Computed values

Q: What does HSE06-D3(BJ)//r²SCAN+rVV10 give for a neutral Y atom on Ga's site in bare GaN(000-1)-2×2 surface with Ga adatoms (lateral cell area of 1.05 nm²) (remark: r2SCAN+rVV10 missed its lab check)?
A: The E_seg (layer 6 → adatom site), negative if favorable is -2.64 eV, the segregation energy from the 6th to the 2nd atomic layer, negative if favorable is -2.31 eV and the E_seg, 6th → 4th layer (negative if favorable) is -0.07 eV.

Q: What does r²SCAN+rVV10 give for a neutral Bi atom on Ge's site in clean Ge(111)-2×2 adatom surface (lateral cell area of 1.66 nm²) (remark: this method missed its lab check)?
A: The E_seg (layer 6 → adatom site), negative if favorable is -1.64 eV, the energy of segregation from the sixth to the first (top) atomic layer at a site carrying an adatom, negative when favourable is -1.23 eV, the segregation energy from the sixth atomic layer to the top atomic layer (a threefold site), negative if favourable is -1.49 eV, the segregation energy from the 6th to the 2nd atomic layer, negative if favorable is -0.78 eV and the 6th-to-3rd-layer segregation energy, negative when segregation is favoured is -0.42 eV.

Q: What does r²SCAN+rVV10 give for a neutral Sn atom on Ge's site in clean Ge(111)-2×2 with adatoms (1.66 nm² cell) (remark: this method missed its lab check)?
A: The E_seg (layer 6 → adatom site), negative if favorable is -0.66 eV, the energy of segregation from the sixth to the first (top) atomic layer at a site carrying an adatom, negative when favourable is -0.35 eV, the segregation energy from the sixth atomic layer to the top atomic layer (a threefold site), negative if favourable is -0.27 eV, the segregation energy from the 6th to the 2nd atomic layer, negative if favorable is -0.30 eV and the 6th-to-3rd-layer segregation energy, negative when segregation is favoured is -0.13 eV.